Simulation summary

4H-SiC, vanadium substituting for silicon complexed with beryllium substituting for silicon, 4H polytype, charge 0, spin 1/2, on the hexagonal site of Si and the quasi-cubic site of Si, about C1 symmetry, nucleus: V with 4 C at 1.85 to 1.97 Å, part of the defect, 4.45 Å from the atom with the most spin
functional: PBEsol on HSE06 geometries
remark: transition-metal guests' couplings missed their lab check
isotropic hyperfine constant a_iso of vanadium-51: -0.13 MHz
b(⁵¹V) (A∥ = a + 2b): 1.86 MHz

amorphous In-Zn oxide (In:Zn = 1:2), O atom (bonded to 3 In and 1 Zn; 3.49 Å from the defect) at an O vacancy holding one H (charge +1; as H on metal; the missing O was bonded to 2 In and 2 Zn; nearest metals Zn at 2.0 Å, In at 2.1 Å, Zn at 2.1 Å, In at 2.5 Å and Zn at 2.9 Å)
functional: LAK on r²SCAN geometries
remark: such values missed their lab check; a learned potential made the glass; the sign means little, as η is near 1
NQCC C_Q for ¹⁷O: -2.39 MHz

2H-AlN, zinc substituting for aluminum complexed with yttrium substituting for aluminum (Zn(Al)–Y(Al)), charge +1, spin 1, about C1 symmetry, nucleus: N with 2 Al at 1.87 to 1.93 Å, 1 Zn at 1.96 Å and 1 Y at 2.18 Å, with the most spin
functional: hybrid DFT (HSE06)
¹⁴N principal hyperfine coupling constant (smallest in magnitude): -1.31 MHz
intermediate-magnitude principal value of the ¹⁴N hyperfine tensor: -3.60 MHz
principal ¹⁴N hyperfine coupling constant of largest magnitude: 41.6 MHz
core-polarization correction to the ¹⁴N Fermi-contact hyperfine coupling: -15.8 MHz

NbSi2 (P6222), interstitial Be
functional: PBEsol on r²SCAN geometries
remark: not checked against measurements
E_sol(Be) vs. bulk Be: 1.35 eV